First-principles data

amorphous oxide with a metal composition of In:Ga:Zn = 1:4:1, Ga atom (neighbours O at 1.81, 1.81 and 1.84 Å; H at 1.57 Å; nearest metal Ga at 3.01 Å; 1.57 Å from the defect) at interstitial H (charge -1; as H on metal; nearest metals Ga at 1.6 Å, Ga at 1.8 Å, Zn at 2.8 Å, Ga at 3.1 Å and In at 3.2 Å)
functional: HSE06 on r²SCAN geometries
remark: such values missed their lab check; a learned potential made the glass; usually not the lowest form at this charge; the sign means little, as η is near 1
⁷¹Ga quadrupolar coupling constant C_Q: -5.8 MHz
asymmetry parameter η of the electric field gradient tensor: 0.96

a-In-Ga-O (cation ratio In:Ga = 1:2), Ga atom (bonded to 4 O; to 6 O without the defect; 2.28 Å from the defect) at an O vacancy holding two H (charge 0; as two H on metals; the missing O was bonded to 3 Ga; nearest metals Ga at 1.9 Å, Ga at 2.3 Å, Ga at 2.7 Å, Ga at 3.0 Å and Ga at 3.3 Å)
functional: HSE06 on r²SCAN geometries
remark: such values missed their lab check; a learned potential made the glass; includes a lasting rearrangement of the glass
⁷¹Ga quadrupolar coupling constant C_Q: 24.1 MHz

a-InGaZnO4 cooled at a rate of 3 × 10¹² K/s, Ga atom (bonded to 4 O; 3.03 Å from the defect) at an O vacancy with one H 4.4 Å away (charge +1; as H on metal; the missing O was bonded to 2 Ga and 1 Zn; the metals nearest to the vacant site are Ga at 1.8 Å, Ga at 2.0 Å, Zn at 2.7 Å, Zn at 2.9 Å and Zn at 3.2 Å)
functional: LAK on r²SCAN geometries
remark: such values missed their lab check; a learned potential made the glass
⁷¹Ga quadrupolar coupling constant C_Q: -19.8 MHz

amorphous In-Ga oxide (In:Ga = 1:5), Ga atom (bonded to 4 O; 3.13 Å from the defect) at an O vacancy (charge 0; the missing O was bonded to 3 Ga; nearest metals Ga at 1.4 Å, Ga at 1.7 Å, Ga at 2.1 Å, Ga at 3.1 Å and Ga at 3.6 Å)
functional: r²SCAN
remark: such values missed their lab check; a learned potential made the glass
⁷¹Ga quadrupolar coupling constant C_Q: -15.8 MHz
asymmetry parameter η of the electric field gradient tensor: 0.09

a-Ga-Zn-O (cation ratio Ga:Zn = 5:1), Ga atom (bonded to 4 O at 1.80 to 1.88 Å), pristine, quenched model 5
functional: LAK on r²SCAN geometries
remark: such values missed their lab check; a learned potential made the glass
⁷¹Ga quadrupolar coupling constant C_Q: 26.0 MHz

amorphous Ga2O3, Ga atom (bonded to 5 O at 1.86 to 2.01 Å), defect-free, quenched sample 5
functional: LAK on r²SCAN geometries
remark: such values missed their lab check; a learned potential made the glass
⁷¹Ga quadrupolar coupling constant C_Q: 17.6 MHz

amorphous Ga-Zn oxide (Ga:Zn = 2:1), Ga atom (bonded to 4 O; 3.52 Å from the defect) at interstitial H (charge -1; as a hydroxyl; nearest metals Ga at 2.3 Å, Zn at 2.4 Å, Ga at 2.5 Å, Ga at 2.5 Å and Zn at 2.7 Å)
functional: LAK on r²SCAN geometries
remark: such values missed their lab check; a learned potential made the glass; metals trap two of the electrons; includes a lasting rearrangement of the glass
⁷¹Ga quadrupolar coupling constant C_Q: 12.9 MHz

a-In-Ga-O (cation ratio In:Ga = 1:1), Ga atom (bonded to 5 O at 1.80 to 2.10 Å), pristine, quenched model 5
functional: LAK on r²SCAN geometries
remark: such values missed their lab check; a learned potential made the glass
⁷¹Ga quadrupolar coupling constant C_Q: -11.5 MHz

a-Ga-Zn-O (cation ratio Ga:Zn = 1:2), Ga atom (bonded to 4 O; to 5 O without the defect; 3.75 Å from the defect) at an O vacancy (charge +2; the missing O was bonded to 1 Ga and 3 Zn; nearest metals Zn at 2.1 Å, Ga at 2.3 Å, Zn at 2.5 Å, Zn at 2.7 Å and Zn at 2.9 Å)
functional: LAK on r²SCAN geometries
remark: such values missed their lab check; a learned potential made the glass; includes a lasting rearrangement of the glass
⁷¹Ga quadrupolar coupling constant C_Q: -23.8 MHz

a-Ga-Zn-O (cation ratio Ga:Zn = 1:1), Ga atom (bonded to 4 O; 3.05 Å from the defect) at an O vacancy (charge 0; the missing O was bonded to 2 Ga and 1 Zn; nearest metals Ga at 1.7 Å, Zn at 1.9 Å, Ga at 2.9 Å, Ga at 3.0 Å and Ga at 3.6 Å)
functional: LAK on r²SCAN geometries
remark: such values missed their lab check; a learned potential made the glass; includes a lasting rearrangement of the glass
⁷¹Ga quadrupolar coupling constant C_Q: -18.7 MHz

amorphous In-Ga oxide (In:Ga = 2:1), Ga atom (bonded to 5 O; 3.98 Å from the defect) at an O vacancy (charge 0; the missing O was bonded to 3 In and 1 Ga; nearest metals In at 2.0 Å, In at 2.1 Å, In at 2.1 Å, Ga at 2.3 Å and Ga at 4.0 Å)
functional: HSE06 on r²SCAN geometries
remark: such values missed their lab check; a learned potential made the glass; it may ionize in a larger cell
⁷¹Ga quadrupolar coupling constant C_Q: 16.1 MHz

amorphous oxide with a metal composition of In:Ga:Zn = 3:2:1, Ga atom (bonded to 5 O at 1.89 to 2.07 Å), pristine, quenched model 3
functional: LAK on r²SCAN geometries
remark: such values missed their lab check; a learned potential made the glass
⁷¹Ga quadrupolar coupling constant C_Q: 9.2 MHz